Simulation summary

* amorphous In-Ga oxide (In:Ga = 1:5), O atom (neighbours Ga at 1.81 Å (which has 4 O), Ga at 1.82 Å (4 O), In at 2.13 Å (6 O)), defect-free, quenched sample 4, 1 eV broadening, energy scale calibrated to ZnO's measured peak: LAK with a full core hole on r²SCAN geometries (remark: such values missed their lab check; a learned potential made the glass) O K-edge onset energy (σ = 0.25 Mb) 532.87 eV, E_centroid (O K-edge XAS, 528–548 eV) 538.90 eV, energy position of peak 1 of 3 in the O K-edge X-ray absorption near-edge structure 535.1 eV, O K-edge absorption peak energy (2nd of 3 peaks) 538.9 eV, O K-edge XANES peak position (peak 3 of 3) 545.7 eV
* a-InGaZnO4 at a low density of 4.75 g/cm³, O atom (neighbours Zn at 2.00 Å (which has 4 O), Zn at 2.05 Å (4 O), In at 2.11 Å (6 O), In at 2.15 Å (5 O)), pristine structure from quench run 6, 1 eV line broadening, absolute energy scale set by the measured peak of ZnO: r²SCAN with a full core hole (remark: such values missed their lab check; a learned potential made the glass) O K-edge onset energy (σ = 0.25 Mb) 531.76 eV, E_centroid (O K-edge XAS, 528–548 eV) 538.52 eV, energy position of peak 1 of 3 in the O K-edge X-ray absorption near-edge structure 533.9 eV, O K-edge absorption peak energy (2nd of 3 peaks) 537.6 eV, O K-edge XANES peak position (peak 3 of 3) 541.0 eV